Relaxed structures from a DFT study of P on Pt's site at the coherent twin boundary on (111) in Pt (Fm-3m)

They can include metastable forms and reference structures, such as a clean host or a free molecule. Learned potentials proposed many of the starting structures, and made any amorphous part.

A guest at one site (PPt191), relaxed in r2SCAN:
192
Lattice="8.3613 -4.8274 0 0 9.6548 0 0 0 36.4897" pbc="T T T"
Pt 5.561 -3.211 2.235
Pt 1.375 -0.794 2.201
Pt 4.167 -0.793 2.233
Pt 6.964 -0.822 2.233
Pt 0 1.588 2.201
Pt 2.8 1.617 2.235
Pt 5.591 1.615 2.233
Pt 1.397 4.005 2.233
Pt 4.194 4.035 2.233
Pt 6.986 4.033 2.201
Pt 0 6.421 2.235
Pt 2.77 6.442 2.233
Pt 6.967 -4.022 4.49
Pt 2.787 -1.609 4.509
Pt 5.57 -1.608 4.51
Pt 1.394 0.805 4.49
Pt 4.184 0.808 4.51
Pt 6.969 0.8 4.51
Pt 0 3.219 4.509
Pt 2.792 3.22 4.51
Pt 5.574 3.218 4.509
Pt 1.393 5.627 4.51
Pt 4.177 5.635 4.51
Pt 0 8.045 4.49
Pt 4.184 -2.416 6.786
Pt 6.97 -2.415 6.776
Pt 0 0 6.767
Pt 2.785 -0.001 6.776
Pt 5.574 0 6.783
Pt 1.391 2.412 6.776
Pt 4.177 2.412 6.786
Pt 6.968 2.417 6.776
Pt 0 4.832 6.786
Pt 2.787 4.827 6.783
Pt 5.577 4.826 6.776
Pt 1.394 7.244 6.776
Pt 5.573 -3.218 9.08
Pt 1.393 -0.804 9.078
Pt 4.18 -0.804 9.084
Pt 6.968 -0.805 9.084
Pt 0 1.609 9.078
Pt 2.788 1.61 9.08
Pt 5.575 1.609 9.084
Pt 1.394 4.022 9.084
Pt 4.181 4.023 9.084
Pt 6.968 4.023 9.078
Pt 0 6.436 9.08
Pt 2.787 6.437 9.084
Pt 4.179 -2.413 11.385
Pt 6.967 -2.415 11.382
Pt 0 0 11.381
Pt 2.786 0.001 11.382
Pt 5.574 0 11.385
Pt 1.394 2.413 11.382
Pt 4.182 2.414 11.385
Pt 6.969 2.414 11.382
Pt 0 4.826 11.385
Pt 2.787 4.827 11.385
Pt 5.575 4.828 11.382
Pt 1.392 7.241 11.382
Pt 6.968 -4.023 13.654
Pt 2.787 -1.609 13.656
Pt 5.575 -1.609 13.656
Pt 1.393 0.804 13.654
Pt 4.18 0.804 13.656
Pt 6.968 0.805 13.656
Pt 0 3.218 13.656
Pt 2.787 3.218 13.656
Pt 5.575 3.218 13.656
Pt 1.394 5.632 13.656
Pt 4.181 5.632 13.656
Pt 0 8.046 13.654
Pt 5.574 -3.218 15.931
Pt 1.394 -0.805 15.93
Pt 4.181 -0.804 15.931
Pt 6.968 -0.805 15.931
Pt 0 1.609 15.93
Pt 2.787 1.609 15.931
Pt 5.574 1.609 15.931
Pt 1.394 4.023 15.931
Pt 4.181 4.023 15.931
Pt 6.968 4.023 15.93
Pt 0 6.437 15.931
Pt 2.787 6.436 15.931
Pt 4.181 -2.414 18.208
Pt 6.968 -2.414 18.208
Pt 0 0 18.208
Pt 2.787 0 18.208
Pt 5.574 0 18.208
Pt 1.393 2.413 18.208
Pt 4.181 2.414 18.208
Pt 6.968 2.414 18.208
Pt 0 4.827 18.208
Pt 2.787 4.827 18.208
Pt 5.574 4.827 18.208
Pt 1.393 7.241 18.208
Pt 6.968 -4.023 20.485
Pt 2.787 -1.609 20.485
Pt 5.574 -1.609 20.485
Pt 1.394 0.805 20.485
Pt 4.181 0.804 20.485
Pt 6.968 0.805 20.485
Pt 0 3.218 20.485
Pt 2.787 3.218 20.485
Pt 5.574 3.218 20.485
Pt 1.394 5.632 20.485
Pt 4.181 5.632 20.485
Pt 0 8.046 20.485
Pt 5.575 -3.218 22.76
Pt 1.393 -0.804 22.761
Pt 4.18 -0.804 22.76
Pt 6.968 -0.805 22.76
Pt 0 1.609 22.761
Pt 2.787 1.609 22.76
Pt 5.575 1.609 22.76
Pt 1.394 4.022 22.76
Pt 4.181 4.023 22.76
Pt 6.968 4.023 22.761
Pt 0 6.437 22.76
Pt 2.787 6.437 22.76
Pt 4.182 -2.414 25.03
Pt 6.969 -2.414 25.033
Pt 0 0 25.034
Pt 2.786 -0.001 25.033
Pt 5.574 0 25.03
Pt 1.392 2.414 25.033
Pt 4.179 2.413 25.03
Pt 6.967 2.415 25.033
Pt 0 4.829 25.03
Pt 2.787 4.827 25.03
Pt 5.575 4.826 25.033
Pt 1.394 7.242 25.033
Pt 6.968 -4.023 27.338
Pt 2.788 -1.61 27.335
Pt 5.575 -1.609 27.332
Pt 1.393 0.804 27.338
Pt 4.18 0.804 27.332
Pt 6.968 0.805 27.332
Pt 0 3.219 27.335
Pt 2.787 3.218 27.332
Pt 5.573 3.218 27.335
Pt 1.394 5.632 27.332
Pt 4.181 5.632 27.332
Pt 0 8.046 27.338
Pt 4.177 -2.412 29.629
Pt 6.968 -2.417 29.64
Pt 0 0 29.649
Pt 2.785 0.001 29.64
Pt 5.574 0 29.632
Pt 1.394 2.411 29.64
Pt 4.184 2.416 29.629
Pt 6.97 2.415 29.64
Pt 0 4.823 29.629
Pt 2.787 4.827 29.632
Pt 5.577 4.829 29.64
Pt 1.391 7.243 29.64
Pt 5.574 -3.218 31.906
Pt 1.394 -0.805 31.926
Pt 4.184 -0.808 31.905
Pt 6.969 -0.8 31.905
Pt 0 1.61 31.926
Pt 2.787 1.609 31.906
Pt 5.57 1.608 31.905
Pt 1.393 4.028 31.905
Pt 4.177 4.02 31.905
Pt 6.967 4.022 31.926
Pt 0 6.436 31.906
Pt 2.792 6.435 31.905
Pt 6.986 -4.033 34.215
Pt 2.8 -1.617 34.181
Pt 5.591 -1.615 34.182
Pt 1.375 0.794 34.215
Pt 4.167 0.793 34.182
Pt 6.964 0.822 34.182
Pt 0 3.234 34.181
Pt 2.77 3.213 34.182
Pt 5.561 3.211 34.181
Pt 1.397 5.649 34.182
Pt 4.194 5.62 34.182
Pt 0 8.067 34.215
Pt 4.181 -2.414 36.453
Pt 6.981 -2.437 36.453
P 0 0 36.453
Pt 2.76 0 36.453
Pt 5.574 0 36.453
Pt 1.38 2.39 36.453
Pt 4.181 2.414 36.453
Pt 6.981 2.437 36.453
Pt 0 4.827 36.453
Pt 2.787 4.827 36.453
Pt 5.601 4.827 36.453
Pt 1.38 7.265 36.453

A guest at one site (PPt191), relaxed in r2SCAN:
192
Lattice="8.3613 -4.8274 0 0 9.6548 0 0 0 36.4897" pbc="T T T"
Pt 8.349 -3.218 2.215
Pt 4.171 -0.809 2.221
Pt 6.952 -0.8 2.222
Pt 2.775 1.605 2.229
Pt 5.562 1.614 2.236
Pt 8.353 1.607 2.221
Pt 1.382 4.022 2.221
Pt 4.175 4.015 2.236
Pt 6.965 4.025 2.214
Pt 2.78 6.425 2.222
Pt 5.566 6.436 2.221
Pt 1.385 8.845 2.215
Pt 5.556 -1.605 4.507
Pt 8.333 -1.6 4.474
Pt 1.369 0.794 4.48
Pt 4.168 0.805 4.508
Pt 6.953 0.807 4.502
Pt 2.778 3.213 4.508
Pt 5.555 3.211 4.518
Pt 8.347 3.211 4.493
Pt 1.385 5.62 4.507
Pt 4.172 5.623 4.502
Pt 6.951 5.629 4.493
Pt 2.778 8.022 4.474
Pt 2.746 0.002 6.729
Pt 1.371 2.383 6.729
Pt 4.185 -2.366 6.778
Pt 6.973 -2.398 6.775
Pt 5.58 0.003 6.809
Pt 6.997 2.415 6.765
Pt 0.04 4.814 6.778
Pt 2.789 4.837 6.809
Pt 8.351 4.826 6.769
Pt 5.586 4.858 6.765
Pt 1.406 7.244 6.774
Pt 4.14 2.394 6.863
Pt 8.32 -3.274 9.085
Pt 5.547 -2.893 9.085
Pt 7.151 -0.792 9.085
Pt 3.931 -0.277 9.085
Pt 5.884 1.624 9.085
P 3.532 2.044 9.085
Pt 1.722 3.55 9.085
Pt 7.013 4.054 9.085
Pt 4.344 4.291 9.085
Pt 0.264 6.258 9.085
Pt 2.885 6.596 9.085
Pt 1.32 8.849 9.085
Pt 4.14 2.394 11.307
Pt 4.185 -2.366 11.392
Pt 6.973 -2.398 11.395
Pt 2.746 0.002 11.441
Pt 5.58 0.003 11.361
Pt 1.371 2.383 11.441
Pt 6.997 2.415 11.405
Pt 0.04 4.814 11.392
Pt 2.789 4.837 11.361
Pt 8.351 4.826 11.401
Pt 5.586 4.858 11.405
Pt 1.406 7.244 11.396
Pt 5.556 -1.605 13.663
Pt 8.333 -1.6 13.696
Pt 1.369 0.794 13.69
Pt 4.168 0.805 13.662
Pt 6.953 0.807 13.668
Pt 2.778 3.213 13.662
Pt 5.555 3.211 13.652
Pt 8.347 3.211 13.677
Pt 1.385 5.62 13.663
Pt 4.172 5.623 13.668
Pt 6.951 5.629 13.677
Pt 2.778 8.022 13.696
Pt 4.171 -0.809 15.949
Pt 6.952 -0.8 15.948
Pt 2.775 1.605 15.941
Pt 5.562 1.614 15.934
Pt 8.353 1.607 15.949
Pt 1.382 4.022 15.949
Pt 4.175 4.015 15.934
Pt 2.78 6.425 15.948
Pt 5.566 6.436 15.949
Pt 8.349 -3.218 15.955
Pt 6.965 4.025 15.956
Pt 1.385 8.845 15.955
Pt 8.359 -4.826 18.231
Pt 4.177 -2.411 18.223
Pt 6.962 -2.412 18.225
Pt 2.785 0.002 18.22
Pt 5.572 0.003 18.213
Pt 8.359 0 18.223
Pt 1.391 2.415 18.221
Pt 4.179 2.416 18.21
Pt 6.964 2.414 18.219
Pt 2.787 4.828 18.213
Pt 5.57 4.828 18.219
Pt 1.39 7.24 18.225
Pt 6.965 -4.02 20.498
Pt 2.785 -1.605 20.494
Pt 5.572 -1.604 20.494
Pt 1.393 0.806 20.494
Pt 4.182 0.809 20.487
Pt 6.969 0.805 20.491
Pt 0 3.218 20.494
Pt 2.79 3.221 20.487
Pt 5.575 3.221 20.49
Pt 8.36 3.218 20.498
Pt 1.395 5.631 20.494
Pt 4.179 5.636 20.491
Pt 5.572 -3.216 22.766
Pt 1.392 -0.803 22.766
Pt 4.18 -0.801 22.762
Pt 6.967 -0.803 22.764
Pt -0.001 1.61 22.766
Pt 2.786 1.611 22.761
Pt 5.573 1.61 22.76
Pt 8.36 1.609 22.766
Pt 1.394 4.024 22.762
Pt 4.18 4.024 22.76
Pt 6.966 4.024 22.766
Pt 2.786 6.438 22.764
Pt 4.178 -2.412 25.032
Pt 6.965 -2.413 25.033
Pt 2.785 0.001 25.032
Pt 5.572 0.001 25.031
Pt 8.36 -0.001 25.032
Pt 1.392 2.414 25.032
Pt 4.179 2.414 25.03
Pt 6.965 2.413 25.032
Pt 2.786 4.828 25.031
Pt 5.571 4.828 25.032
Pt 8.358 4.827 25.033
Pt 1.391 7.241 25.033
Pt 5.571 -1.61 27.33
Pt 8.358 -1.609 27.33
Pt 1.39 0.804 27.33
Pt 4.177 0.804 27.33
Pt 6.964 0.805 27.33
Pt 2.783 3.218 27.33
Pt 5.572 3.218 27.33
Pt 8.358 3.217 27.33
Pt 1.39 5.631 27.33
Pt 4.177 5.631 27.33
Pt 6.964 5.632 27.33
Pt 2.784 8.045 27.33
Pt 4.178 -2.412 29.628
Pt 6.965 -2.413 29.627
Pt 2.785 0.001 29.628
Pt 5.572 0.001 29.629
Pt 8.36 -0.001 29.628
Pt 1.392 2.414 29.628
Pt 4.179 2.414 29.63
Pt 6.965 2.413 29.628
Pt 2.786 4.828 29.629
Pt 5.571 4.828 29.628
Pt 8.358 4.827 29.626
Pt 1.391 7.241 29.627
Pt 5.572 -3.216 31.893
Pt 1.392 -0.803 31.893
Pt 4.18 -0.801 31.897
Pt 6.967 -0.803 31.895
Pt -0.001 1.61 31.893
Pt 2.786 1.611 31.898
Pt 5.573 1.61 31.899
Pt 8.36 1.609 31.894
Pt 1.394 4.024 31.897
Pt 4.18 4.024 31.899
Pt 6.966 4.024 31.893
Pt 2.786 6.438 31.895
Pt 6.965 -4.02 34.161
Pt 2.785 -1.605 34.166
Pt 5.572 -1.604 34.165
Pt 1.393 0.806 34.166
Pt 4.182 0.809 34.173
Pt 6.969 0.805 34.169
Pt 0 3.218 34.166
Pt 2.79 3.221 34.173
Pt 5.575 3.221 34.17
Pt 8.36 3.218 34.161
Pt 1.395 5.631 34.165
Pt 4.179 5.636 34.169
Pt 8.359 -4.826 36.429
Pt 4.177 -2.411 36.437
Pt 6.962 -2.412 36.435
Pt 2.785 0.002 36.439
Pt 5.572 0.003 36.447
Pt 8.359 0 36.437
Pt 1.391 2.415 36.439
Pt 4.179 2.416 36.449
Pt 6.964 2.414 36.44
Pt 2.787 4.828 36.447
Pt 5.57 4.828 36.44
Pt 1.39 7.24 36.435

A guest at one site (PPt191), relaxed in r2SCAN:
192
Lattice="8.3613 -4.8274 0 0 9.6548 0 0 0 36.4897" pbc="T T T"
Pt 4.207 -0.829 2.24
Pt 6.979 -0.849 2.228
Pt 5.566 1.585 2.224
Pt 1.385 3.978 2.228
Pt 4.157 3.999 2.24
Pt 6.948 3.99 2.218
Pt 0.001 6.369 2.165
Pt 2.799 6.412 2.224
Pt 1.416 8.817 2.218
Pt 0.001 1.554 2.281
Pt 2.778 1.577 2.259
Pt 5.587 6.405 2.26
Pt 0.001 7.95 4.38
Pt 2.832 -1.618 4.504
Pt 5.606 -1.613 4.534
Pt 4.164 0.804 4.52
Pt 6.954 0.795 4.485
Pt 0.001 3.212 4.54
Pt 2.757 3.214 4.534
Pt 5.532 3.21 4.505
Pt 1.41 5.622 4.485
Pt 4.199 5.632 4.52
Pt 1.38 0.765 4.614
Pt 6.983 5.592 4.615
P 0.002 9.277 6.242
Pt 4.189 -2.373 6.795
Pt 6.986 -2.386 6.822
Pt 2.813 0.052 6.83
Pt 5.604 0.066 6.778
Pt 1.377 2.441 6.821
Pt 4.174 2.454 6.795
Pt 6.978 2.541 6.783
Pt 0.001 4.892 6.77
Pt 2.759 4.893 6.778
Pt 5.55 4.88 6.83
Pt 1.385 7.368 6.783
Pt 5.59 -3.162 9.1
Pt 1.4 -0.74 9.102
Pt 4.191 -0.742 9.091
Pt 6.975 -0.749 9.081
Pt 0 1.657 9.075
Pt 2.772 1.666 9.1
Pt 5.576 1.67 9.085
Pt 1.387 4.079 9.081
Pt 4.171 4.085 9.091
Pt 6.962 4.087 9.102
Pt 0 6.51 9.083
Pt 2.786 6.498 9.085
Pt 4.171 -2.358 11.389
Pt 6.964 -2.368 11.396
Pt 5.578 0.049 11.388
Pt 0 0.051 11.38
Pt 2.791 0.056 11.402
Pt 1.398 2.46 11.396
Pt 4.191 2.469 11.389
Pt 6.974 2.458 11.396
Pt 0 4.868 11.383
Pt 2.784 4.877 11.388
Pt 5.571 4.884 11.402
Pt 1.388 7.285 11.396
Pt 6.97 -3.983 13.663
Pt 2.784 -1.568 13.665
Pt 5.571 -1.569 13.662
Pt 1.391 0.844 13.663
Pt 4.182 0.847 13.663
Pt 6.97 0.842 13.66
Pt 0 3.256 13.66
Pt 2.791 3.259 13.662
Pt 5.577 3.259 13.665
Pt 1.392 5.669 13.66
Pt 4.18 5.675 13.663
Pt 0 8.087 13.663
Pt 5.574 -3.185 15.937
Pt 1.394 -0.772 15.936
Pt 4.181 -0.772 15.935
Pt 6.968 -0.771 15.932
Pt 0 1.643 15.935
Pt 2.788 1.643 15.937
Pt 5.574 1.641 15.934
Pt 1.394 4.056 15.932
Pt 4.181 4.056 15.935
Pt 6.968 4.056 15.936
Pt 0 6.468 15.935
Pt 2.788 6.469 15.934
Pt 4.18 -2.387 18.211
Pt 6.968 -2.386 18.209
Pt 0 0.027 18.209
Pt 2.787 0.027 18.209
Pt 5.574 0.027 18.209
Pt 1.394 2.441 18.209
Pt 4.182 2.44 18.211
Pt 6.968 2.441 18.208
Pt 0 4.854 18.209
Pt 2.788 4.854 18.209
Pt 5.575 4.854 18.209
Pt 1.394 7.268 18.208
Pt 6.969 -4.002 20.485
Pt 2.787 -1.588 20.484
Pt 5.575 -1.588 20.484
Pt 1.394 0.826 20.485
Pt 4.181 0.825 20.484
Pt 6.968 0.826 20.483
Pt 0.001 3.24 20.482
Pt 2.787 3.239 20.484
Pt 5.575 3.239 20.484
Pt 1.394 5.654 20.483
Pt 4.182 5.653 20.485
Pt 0 8.067 20.484
Pt 5.575 -3.203 22.757
Pt 1.394 -0.79 22.757
Pt 4.181 -0.79 22.757
Pt 6.968 -0.79 22.756
Pt 0.001 1.625 22.758
Pt 2.788 1.624 22.757
Pt 5.575 1.624 22.756
Pt 1.394 4.037 22.756
Pt 4.182 4.037 22.757
Pt 6.968 4.038 22.757
Pt 0.001 6.451 22.755
Pt 2.788 6.451 22.756
Pt 4.182 -2.407 25.027
Pt 6.969 -2.407 25.027
Pt 0.001 0.008 25.028
Pt 2.788 0.008 25.027
Pt 5.574 0.007 25.026
Pt 1.394 2.421 25.027
Pt 4.181 2.421 25.027
Pt 6.969 2.421 25.025
Pt 0.001 4.834 25.024
Pt 2.789 4.834 25.026
Pt 5.576 4.835 25.027
Pt 1.395 7.249 25.025
Pt 2.788 -1.611 27.326
Pt 5.576 -1.611 27.326
Pt 1.395 0.803 27.33
Pt 4.182 0.803 27.327
Pt 6.968 0.803 27.322
Pt 0.001 3.216 27.326
Pt 2.788 3.217 27.326
Pt 5.575 3.217 27.326
Pt 1.395 5.631 27.322
Pt 4.182 5.63 27.327
Pt 6.968 5.63 27.33
Pt 0.001 8.043 27.325
Pt 6.97 -2.424 29.628
Pt 2.789 -0.009 29.629
Pt 5.576 -0.009 29.624
Pt 1.394 2.403 29.628
Pt 4.18 2.405 29.627
Pt 6.968 2.405 29.622
Pt 0.001 4.818 29.62
Pt 2.788 4.819 29.624
Pt 5.574 4.818 29.629
Pt 1.396 7.232 29.622
Pt 4.184 7.232 29.627
Pt 0.001 9.645 29.631
Pt 4.185 -0.819 31.898
Pt 6.969 -0.823 31.891
Pt 0.001 1.589 31.901
Pt 2.788 1.592 31.901
Pt 5.574 1.594 31.892
Pt 1.395 4.005 31.891
Pt 4.179 4.008 31.898
Pt 6.967 4.005 31.897
Pt 0.001 6.419 31.886
Pt 2.79 6.421 31.893
Pt 5.576 6.42 31.901
Pt 1.398 8.832 31.897
Pt 5.579 -1.635 34.173
Pt 1.396 0.775 34.178
Pt 4.183 0.782 34.173
Pt 6.968 0.777 34.155
Pt 0.002 3.177 34.162
Pt 2.786 3.192 34.173
Pt 5.574 3.197 34.168
Pt 1.396 5.604 34.155
Pt 4.181 5.61 34.173
Pt 6.968 5.602 34.178
Pt 0.002 8.019 34.16
Pt 2.791 8.025 34.168
Pt 5.583 -0.031 36.443
Pt 4.185 2.392 36.446
Pt 6.969 2.376 36.425
Pt 0.001 4.763 36.405
Pt 2.782 4.797 36.443
Pt 1.395 7.204 36.425
Pt 4.18 7.219 36.446
Pt 6.968 -2.461 36.461
Pt 2.798 -0.024 36.454
Pt 1.396 2.366 36.46
Pt 5.566 4.803 36.454
Pt 0.002 9.616 36.455

A guest at one site (PPt191), relaxed in r2SCAN:
192
Lattice="8.3613 -4.8274 0 0 9.6548 0 0 0 36.4897" pbc="T T T"
Pt 5.642 -3.195 2.231
Pt 1.453 -0.757 2.234
Pt 4.233 -0.772 2.22
Pt 7.023 -0.765 2.224
Pt 0.071 1.637 2.234
Pt 5.609 1.64 2.236
Pt 4.225 4.038 2.236
Pt 1.448 4.052 2.219
Pt 7.022 4.054 2.242
Pt 0.054 6.483 2.231
Pt 2.849 6.465 2.225
Pt 2.808 1.621 2.263
Pt 7.092 -3.967 4.518
Pt 2.85 -1.599 4.466
Pt 5.615 -1.582 4.492
Pt 4.196 0.832 4.475
Pt 7.016 0.863 4.505
Pt 2.82 3.218 4.474
Pt 5.63 3.249 4.521
Pt 0.04 3.268 4.464
Pt 4.259 5.644 4.505
Pt 1.439 5.651 4.492
Pt 0.11 8.118 4.519
P 1.053 0.6 5.111
Pt 2.746 -0.015 6.688
Pt 1.362 2.379 6.683
Pt 4.172 -2.404 6.772
Pt 6.936 -2.385 6.793
Pt 5.557 0.016 6.757
Pt 4.171 2.406 6.754
Pt 6.96 2.383 6.805
Pt 0.007 4.809 6.77
Pt 2.796 4.8 6.757
Pt 5.548 4.831 6.804
Pt 1.405 7.193 6.795
Pt 8.258 4.763 6.95
Pt 2.714 1.563 9.04
Pt 8.302 -3.238 9.116
Pt 4.137 -0.841 9.065
Pt 6.92 -0.822 9.085
Pt 5.496 1.56 9.088
Pt 8.311 1.579 9.102
Pt 1.345 3.995 9.062
Pt 4.102 3.973 9.088
Pt 2.752 6.397 9.086
Pt 5.527 6.401 9.102
Pt 1.351 8.801 9.118
Pt 6.85 3.951 9.161
Pt 6.932 -2.437 11.399
Pt 2.759 -0.017 11.376
Pt 5.542 -0.027 11.391
Pt 8.329 -0.032 11.393
Pt 1.368 2.392 11.375
Pt 4.147 2.39 11.383
Pt 6.934 2.376 11.42
Pt 2.75 4.807 11.39
Pt 5.527 4.811 11.419
Pt 8.324 4.803 11.407
Pt 1.359 7.216 11.4
Pt 4.14 7.223 11.394
Pt 5.549 -1.629 13.665
Pt 8.34 -1.631 13.661
Pt 1.373 0.79 13.657
Pt 4.158 0.788 13.654
Pt 6.944 0.781 13.673
Pt 2.764 3.203 13.653
Pt 5.548 3.2 13.675
Pt 8.336 3.202 13.677
Pt 1.366 5.616 13.664
Pt 4.15 5.619 13.673
Pt 6.943 5.614 13.677
Pt 2.76 8.034 13.662
Pt 8.344 -3.232 15.938
Pt 4.16 -0.816 15.933
Pt 6.949 -0.821 15.938
Pt 2.77 1.598 15.929
Pt 5.555 1.595 15.939
Pt 8.342 1.594 15.943
Pt 1.375 4.008 15.932
Pt 4.16 4.011 15.938
Pt 6.948 4.01 15.948
Pt 2.765 6.426 15.938
Pt 5.553 6.424 15.943
Pt 1.375 8.84 15.939
Pt 6.953 -2.424 18.213
Pt 2.772 -0.008 18.209
Pt 5.559 -0.01 18.211
Pt 8.346 -0.011 18.212
Pt 1.379 2.404 18.209
Pt 4.165 2.404 18.209
Pt 6.952 2.403 18.217
Pt 2.771 4.819 18.21
Pt 5.557 4.818 18.216
Pt 8.346 4.818 18.215
Pt 1.377 7.233 18.214
Pt 4.164 7.233 18.212
Pt 5.562 -1.615 20.486
Pt 8.35 -1.615 20.485
Pt 1.382 0.799 20.486
Pt 4.169 0.799 20.483
Pt 6.956 0.798 20.487
Pt 2.775 3.213 20.483
Pt 5.562 3.212 20.488
Pt 8.349 3.213 20.49
Pt 1.381 5.626 20.486
Pt 4.168 5.626 20.487
Pt 6.956 5.626 20.49
Pt 2.775 8.04 20.486
Pt 8.355 -3.22 22.76
Pt 4.174 -0.806 22.758
Pt 6.962 -0.807 22.758
Pt 2.781 1.608 22.757
Pt 5.567 1.607 22.759
Pt 8.355 1.607 22.76
Pt 1.387 4.021 22.758
Pt 4.174 4.021 22.759
Pt 6.961 4.021 22.763
Pt 2.78 6.436 22.758
Pt 5.567 6.435 22.76
Pt 1.387 8.849 22.76
Pt 4.18 -2.411 25.028
Pt 6.969 -2.412 25.029
Pt 0 0.003 25.031
Pt 2.787 0.003 25.028
Pt 5.574 0.002 25.027
Pt 1.394 2.417 25.028
Pt 4.18 2.416 25.028
Pt 6.967 2.416 25.03
Pt 0 4.83 25.027
Pt 2.787 4.83 25.027
Pt 5.574 4.83 25.03
Pt 1.393 7.245 25.029
Pt 6.976 -4.015 27.331
Pt 2.795 -1.601 27.328
Pt 5.583 -1.602 27.326
Pt 1.401 0.812 27.33
Pt 4.188 0.812 27.328
Pt 6.976 0.812 27.325
Pt 0.008 3.226 27.328
Pt 2.794 3.226 27.328
Pt 5.581 3.226 27.329
Pt 1.401 5.641 27.326
Pt 4.188 5.64 27.325
Pt 0.008 8.054 27.331
Pt 4.196 -2.403 29.624
Pt 6.983 -2.402 29.627
Pt 0.014 0.011 29.635
Pt 2.802 0.01 29.631
Pt 5.588 0.012 29.624
Pt 1.407 2.426 29.631
Pt 4.194 2.424 29.628
Pt 6.982 2.426 29.627
Pt 0.015 4.84 29.624
Pt 2.802 4.839 29.624
Pt 5.589 4.838 29.627
Pt 1.408 7.253 29.627
Pt 5.596 -3.206 31.894
Pt 1.414 -0.79 31.9
Pt 4.203 -0.791 31.898
Pt 6.99 -0.789 31.892
Pt 0.021 1.624 31.9
Pt 2.806 1.623 31.899
Pt 5.592 1.622 31.895
Pt 1.414 4.04 31.898
Pt 4.199 4.036 31.895
Pt 6.985 4.035 31.903
Pt 0.019 6.453 31.894
Pt 2.809 6.452 31.892
Pt 6.997 -4.006 34.173
Pt 2.812 -1.589 34.168
Pt 5.599 -1.589 34.161
Pt 1.42 0.822 34.181
Pt 4.204 0.823 34.173
Pt 6.995 0.823 34.167
Pt 0.028 3.232 34.168
Pt 2.813 3.232 34.173
Pt 5.605 3.238 34.169
Pt 1.421 5.646 34.161
Pt 4.208 5.649 34.167
Pt 0.028 8.065 34.173
Pt 4.214 -2.388 36.439
Pt 6.991 -2.384 36.43
Pt 5.612 0.028 36.442
Pt 4.229 2.443 36.436
Pt 0.038 4.844 36.438
Pt 2.83 4.848 36.442
Pt 1.43 7.248 36.431
Pt 0.035 0.021 36.46
Pt 2.822 0.027 36.458
Pt 1.433 2.432 36.457
Pt 7.008 2.434 36.451
Pt 5.612 4.854 36.451
